Calculated properties

the reaction SiBrI2* → SiI2* + Br* on Si-terminated Mo3Si(110)
functional: harmonic transition-state theory on RPBE//rev-vdW-DF2
log₁₀ of the forward rate constant k_f (s⁻¹) at 200 °C: 8.3
log₁₀ of the forward rate constant k_f (s⁻¹) at 300 °C: 9.1
log₁₀ of the forward rate constant k_f (s⁻¹) at 400 °C: 9.6
log10 of the reverse rate constant in s⁻¹ at 300 °C, per site at unit coverages: 10.6

reaction Ni(iPr-dad)* → Ni* + iPr-dad* on Al/Ni-terminated NiAl(110), iPr-dad: 1,4-diisopropyl-1,4-diazabutadiene
functional: harmonic transition-state theory on RPBE//rev-vdW-DF2
remark: only an estimate, as no saddle converged
log₁₀ of the forward rate constant k_f (s⁻¹) at 200 °C: -2.1
log₁₀ of the forward rate constant k_f (s⁻¹) at 300 °C: 0.3
log₁₀ of the forward rate constant k_f (s⁻¹) at 400 °C: 1.9
log10 of the reverse rate constant in s⁻¹ at 300 °C, per site at unit coverages: 9.4

the reaction MoO2Cl2* + Zn* → MoO2Cl* + ZnCl* on Mo(110)
functional: harmonic transition-state theory on r2SCAN+rVV10//rev-vdW-DF2
remark: the same calculation in rev-vdW-DF2 missed its lab check on barriers; only an estimate, as no saddle converged
common logarithm of the rate constant of the forward reaction in s⁻¹ per site, at 200 °C and unit coverages: 3.3
common logarithm of the rate constant of the forward reaction in s⁻¹ per site, at 300 °C and unit coverages: 5.0
common logarithm of the rate constant of the forward reaction in s⁻¹ per site, at 400 °C and unit coverages: 6.1
log10 of the reverse rate constant in s⁻¹ at 300 °C, per site at unit coverages: 6.5

reaction Si2H6* → 2 SiH3* on Si-terminated CoSi2(111) precovered with 1.8 PF3 per nm², in-plane cell area 1.12 nm²
functional: harmonic transition-state theory on rev-vdW-DF2
remark: this method missed its lab check on clean surfaces' barriers
log₁₀ of the forward rate constant k_f (s⁻¹) at 200 °C: 2.3
log₁₀ of the forward rate constant k_f (s⁻¹) at 300 °C: 3.8
log₁₀ of the forward rate constant k_f (s⁻¹) at 400 °C: 4.8
log10 of the reverse rate constant in s⁻¹ at 300 °C, per site at unit coverages: -6.6
log₁₀ of the reaction probability per gas-surface collision at 300 °C, without blocking by the layer: -7.8